* C3 Ca4 S1 in R3m, no. 160: r2SCAN+rVV10 C–C nearest-neighbor distance 1.33 Å, first-neighbor distance r(Ca–C) 2.32 Å, first-neighbor distance r(Ca–S) 2.81 Å
* Au5 Bi1 Mg1 in P4/mmm, no. 123: DFT (r2SCAN) ωp 6.29 eV, Fermi-surface rms average of vF 9.93 ×10⁵ m/s, figure of merit ρ0λ 13.1 ×10⁻¹⁶ Ω m², smallest principal plasma frequency 6.03 eV, largest principal value of ωp 6.41 eV, resistivity scaling figure of merit ρλ for the best axis 12.5 ×10⁻¹⁶ Ω m²
* Br6 Ca1 In1 Na1 in P-31c, no. 163: r2SCAN+rVV10 ab-plane effective electron mass 0.70 m0, effective mass of electrons along the crystallographic c axis 0.75 m0
* Ga2 Ir2 Pd1 Zn1 Zr3 in Amm2, no. 38: DFT (r2SCAN) mean imaginary part of the interband dielectric function from 800 to 2500 nm 33
* Bi2 Sr1 Zn2 in I4/mmm, no. 139: r2SCAN+rVV10 bare intraband plasma frequency ħω_p 6.01 eV, minimum principal-axis bare plasma energy ħω_p,min 1.45 eV, lowest-energy plasmon 11.80 eV, αs (opaque sample) 39 %, visible transmittance T_vis at a film thickness of 10 nm 22 %, width of the energy range where the principal components of Re ε differ in sign 1.08 eV
* Br8 Li2 Sn3 in C2/m, no. 12: r2SCAN+rVV10 shifted to the HSE06 gap refractive index for 589 nm light polarised at an angle of 42° to the a-axis 2.24, index of refraction along b at a wavelength of 589 nm 2.27, index of refraction at 589 nm for light polarized 21° from the c-axis 2.28
* Mn2 Rh3 Sb1 in P-3m1, no. 164: DFT (r2SCAN) magnetization 1.30 T, spin polarization at the Fermi level 95 %
* Ca2 Ge1 Ir2 in C2/c, no. 15: DFT (r2SCAN) mean imaginary part of the interband dielectric function from 800 to 2500 nm 23